DFT results

crystal & case & theory & remark & result \\
\hline
HNMe2 adsorbed on Si(111), with one CH3 on each top Si atom & not dissociated, surface concentration 0.87E14 cm-2 & r²SCAN+rVV10 & - & shortest non-bonded adsorbate N to surface H distance 2.60 Å \\
Sn(NMe2)4 adsorbed on Si0.5Ge0.5(100)-(2×1), with one H on each dimer atom & not dissociated, surface concentration 0.82E14 cm-2 & r²SCAN+rVV10 & one random arrangement of the alloy; at best metastable, as a reacted form is lower in r2SCAN+rVV10 & shortest non-bonded adsorbate N to surface H distance 2.45 Å \\
NH3 on 4H-polytype SiC(0001) whose top Si atoms each carry one H & not dissociated, surface concentration 1.02E14 cm-2 & r²SCAN+rVV10 & - & shortest non-bonded adsorbate N to surface H distance 2.81 Å; maximum change in N–H bond length upon adsorption 0.001 Å \\
HNMe2 adsorbed on amorphous SiO2 with 4.1 Si-CH3 per nm² & coverage 0.69 per nm², intact & r²SCAN+rVV10 & one small patch, and a learned potential made the glass & shortest non-bonded adsorbate N to surface H distance 2.54 Å \\
NF3 adsorbed on hydroxylated α-Al2O3(0001) with 15.3 × 10¹⁴ bridging OH per cm² & not dissociated, surface concentration 0.73E14 cm-2 & r²SCAN+rVV10 & - & shortest non-bonded adsorbate N to surface H distance 2.44 Å; maximum change in F–N bond length upon adsorption 0.006 Å \\